Computed values

When Pd3Mg (Pmmn, #59) (under an applied pressure of 12 GPa) is calculated with EAM (force field), the volume per atom is 15.0 Å³/atom.
We ran HSE06 on PbGeSeO6 (P312, #149) (-1.5% [0001] uniaxial strain) and found that its volume per atom is 12.7 Å³/atom.
When AuV (P4/mmm, #123) is calculated with r2SCAN, the volume per atom is 15.9 Å³/atom.
We ran SevenNet-0 (machine-learned potential) on Hf3Sn (Cmcm) (remark: doubtful) and found that its volume per atom is 21.9 Å³/atom.
We ran r2SCAN on GeSnC (F222) and found that its volume per atom is 18.5 Å³/atom.
We ran PET-MAD-S 1.6+D3(BJ) (machine-learned potential) on Al2In3P2As3 (Imm2, #44) and found that its volume per atom is 24.7 Å³/atom.
When Zr5Sc (Cm, #8) (under an applied pressure of 1 GPa) is calculated with MACE-MPA-0 (machine-learned potential), the volume per atom is 23.0 Å³/atom.
When Mn2Hg2S3Te (Pmmm) is calculated with SevenNet-l3i5 (machine-learned potential) (remark: not the ground state), the volume per atom is 21.6 Å³/atom.
When Hf3SSe3Te2 (Cm, #8) is calculated with rev-vdW-DF2, the volume per atom is 26.3 Å³/atom.
When Al5GaP4Sb2 (Cm, #8) is calculated with LDA, the volume per atom is 22.4 Å³/atom.
We ran r2SCAN on MnCo3Ni12 (P4/mmm) (remark: doubtful: the cell isn't fully relaxed) and found that its volume per atom is 10.8 Å³/atom.
When UKF6 (R-3, #148) is calculated with HSE06, the volume per atom is 17.8 Å³/atom.
When tetragonal CHN (I4mm) (at 0.5 GPa) is calculated with LDA, the volume per atom is 10.2 Å³/atom.
When Ga2Al2CoFe2 (Fmmm, #69) ((001) biaxial strain, ε = -4.5%) is calculated with r2SCAN, the volume per atom is 12.0 Å³/atom.
We ran HSE03 on Al2AuLiSe4 (I-42m, #121) and found that its volume per atom is 23.5 Å³/atom.
When NiFe7 (Pmmm, #47) ((100) biaxial strain, ε = +1%) is calculated with EAM (force field), the volume per atom is 11.5 Å³/atom.